Computed values

At the HSE12s level, ordered HgSe<sub>0.2</sub>Te<sub>0.8</sub>(1 0 0) (space group No. 82) (20.3 Å film) shows an EA of 4.52 eV.
At the PBEsol level, a neutral vanadium vacancy (Vac<sub>V</sub>) in VW<sub>2</sub>CN<sub>2</sub> (space group No. 187) (24-atom cell, from the pure elements) shows a defect formation energy of 2.96 eV.
At the r2SCAN level, a Bi substitutional on Ca (Bi<sub>Ca</sub>) in CaMgSc<sub>4</sub>O<sub>8</sub> (space group No. 160) (1 in 4) shows a calculated widest band gap in the vicinity of the Fermi level of 3.203 eV and a calculated highest occupied to lowest unoccupied eigenvalue gap of 0.000 eV.
At the AM05 level, Pt<sub>2</sub>AgB(1 1 0) (space group No. 11) (12.5 Å film) shows a density of states N(E) averaged over approximately E<sub>F</sub> ± 0.2 eV of 0.305 states/eV per atom.
At the PBEsol level, LaNi<sub>2</sub>Ga (space group No. 194) shows a density of states N(E) averaged over approximately E<sub>F</sub> ± 0.2 eV of 0.740 states/eV per atom, a polycrystalline shear modulus in the Voigt-Reuss-Hill approximation of 38.07 GPa, an E<sub>Hill</sub> of 100.4 GPa, an elastic modulus C<sub>11</sub> of 178.0 GPa, an elastic modulus C<sub>12</sub> of 74.26 GPa and an elastic modulus C<sub>13</sub> of 54.43 GPa.
According to PBEsol+D3, a neutral N vacancy (V<sub>N</sub>) (site 5 of 5) in ordered In<sub>0.8</sub>Al<sub>0.2</sub>N (space group No. 8) (30-atom cell, from the pure elements) (remark: doubtful: it includes the strain energy of another functional's geometry) has a defect formation energy of 2.68 eV.
At the PBEsol level, a Be substitutional on Zn (Be<sub>Zn</sub>) in Ag<sub>2</sub>ZnSiO<sub>4</sub> (space group No. 7) (1 in 4) shows a substitution energy of -2.49 eV.
According to PET-OMat-S (machine-learned potential), Zr<sub>2</sub>CrZn (space group No. 123) has an elastic modulus C<sub>44</sub> of 19.04 GPa, a VRH Poisson's ratio of 0.377, a v<sub>L</sub> (polycrystal) of 4.528 km s⁻¹, a polycrystalline shear wave velocity of 2.015 km s⁻¹ and a Debye temperature derived from elastic moduli of 258.2 K.
At the r2SCAN+D3(BJ) level, Hg substituting for Ga (site 1 of 3) in InGa3Te3Se (space group P3m1) (1 in 12) (remark: doubtful: the moment doesn't fit the electron count, so bands are partly filled on this k-mesh) shows a calculated widest band gap in the vicinity of the Fermi level of 0.421 eV and a calculated highest occupied to lowest unoccupied eigenvalue gap of 0.000 eV.
At the r2SCAN+SOC level, Ta<sub>9</sub>Nb<sub>2</sub> (space group No. 12) shows a calculated E<sub>g</sub> of 0.00 eV.
According to PBEsol, a neutral Ba vacancy (V<sub>Ba</sub>) (8-fold site) in Ba<sub>3</sub>CrO<sub>5</sub> (space group No. 140) (36-atom cell) has a net spin magnetisation per cell of 6 μ_B and a maximum local spin moment of 1.164 μ_B.
At the rev-vdW-DF2 level, a Pb substitutional on In (Pb<sub>In</sub>) (site 2 of 2) in In<sub>2</sub>Al<sub>5</sub>As<sub>5</sub>Sb<sub>2</sub> (space group No. 8) (1 in 6) (remark: doubtful) shows a net spin magnetisation per cell of 0.052 μ_B and a maximum local spin moment of 0.006 μ_B.
At the r2SCAN+D3(BJ)-ATM level, Cs<sub>2</sub>Sb(1 0 0) (space group No. 62) (16.0 Å film) shows a surface energy per unit area of 0.25 J m-2.
According to BLYP, a Si substitutional on Ge (Si<sub>Ge</sub>) in YAlGeO<sub>5</sub> (space group No. 55) (1 in 4) has a calculated widest band gap in the vicinity of the Fermi level of 4.438 eV and a calculated highest occupied to lowest unoccupied eigenvalue gap of 4.438 eV.
At the r2SCAN level, a Cu substitutional on Pd (Cu<sub>Pd</sub>) in PdAgZn<sub>2</sub> (space group No. 123) (1 in 8) shows a density of states N(E) averaged over approximately E<sub>F</sub> ± 0.4 eV of 0.302 states/eV per atom.
According to SevenNet-0 (machine-learned potential), LaAuZn<sub>2</sub>Si (space group No. 44) has a bulk modulus K of 87 GPa.